{"formula": "amorphous indium gallium zinc oxide with an atomic ratio of In:Ga:Zn = 3:1:1", "case": "O atom (bonded to 1 In, 1 Ga and 1 Zn; 3.11 Å from the defect) at an O vacancy holding one H (charge -1; as H on metal; the missing O was bonded to 2 In and 2 Zn; nearest metals Zn at 1.7 Å, Zn at 1.9 Å, In at 2.4 Å, Zn at 2.5 Å and Ga at 3.2 Å)", "xc": "HSE06 on r2SCAN geometries", "remark": "such values missed their lab check; a learned potential made the glass; it may ionize in a larger cell; metals trap two of the electrons, and in HSE06 such forms are almost never as stable as charge +1; includes a lasting rearrangement of the glass", "NQCC C_Q for ¹⁷O [MHz]": 4.15}
{"formula": "pristine NiAl(110)", "case": "ordered monolayer of the phosphonic acid C7H9O3P (R-PO(OH)2 → RPO3H* + ½ H2, R = benzyl), 3.46 molecules per square nanometre, with 2 in the computational cell", "xc": "rev-vdW-DF2", "remark": "this kind of calculation missed its lab check", "film thickness from the topmost atom of the uncoated substrate to the topmost atom of the monolayer, ignoring hydrogen [Å]": 7.2}
{"formula": "cubic diamond (C)", "case": "Sn(C)-Hᵢ, spin-polarized, total moment 1 μB at charge state 0 and 0 μB at charge state -1", "xc": "r2SCAN", "remark": "the pair isn't bound at some charges; such barriers missed their lab check, and real ones can be far lower", "Marcus barrier for electron capture in charge state 0 [eV]": 0.61}
{"formula": "amorphous indium gallium zinc oxide with an atomic ratio of In:Ga:Zn = 2:1:3", "case": "Zn atom (bonded to 4 O at 1.94 to 2.17 Å), quenched sample no. 7, free of defects", "xc": "r2SCAN", "remark": "such values missed their lab check; a learned potential made the glass", "C_Q(⁶⁷Zn) [MHz]": 30.5, "electric-field-gradient (EFG) asymmetry η": 0.75}
{"formula": "YF3(010)", "case": "reaction Y(OCH3)2* + F* → Y vacancy + YF(OCH3)2(g) at a top Y atom (originally bonded to 8 F), 1.66 nm² cell", "xc": "RPBE//r2SCAN+rVV10", "remark": "not checked against measurements", "desorption energy of the volatile etch product [eV]": 3.11}
{"formula": "HCl adsorbed on Si-terminated IrSi(011) (b < a < c) precovered with 10.2 P nm⁻²", "case": "lateral cell area: 1.57 nm²", "xc": "optB88-vdW//rev-vdW-DF2", "remark": "the same calculation in rev-vdW-DF2 missed its lab check on clean surfaces", "binding energy to the surface (negative if bound) [eV]": -0.30, "ΔE_ads relative to the clean surface (positive = weaker adsorption) [eV]": 0.07}
{"formula": "Si(100)-(2×1) with one OH and one H coadsorbed on each dimer in a non-alternating arrangement along the row", "case": "Cl atom (bonded to Al; one of 2 alike) of intact adsorbed AlMeCl2, coverage = 0.85/nm2", "xc": "r2SCAN on r2SCAN+rVV10 geometries", "remark": "the surface is metastable, as it has a lower form", "Bader charge on Cl in the ground state [e]": -0.82, "final-state Bader charge of Cl, including the core-hole charge [e]": -0.01, "ΔN_Bader of the adsorbate (core-hole state minus ground state, overestimates charge transfer)": 0.09, "range of initial-state Cl 2p3/2 core-level shifts among like atoms (max − min) [eV]": 0.22}
{"formula": "single GaSe-type AlS layer on a single PtS₂ layer in antiparallel orientation and AbC BaaB registry", "case": "site order bottom to top, uppercase = anion, coherently strained layers", "xc": "optB86b-vdW", "remark": "not checked against measurements", "calculated VBM–CBM gap [eV]": 1.50}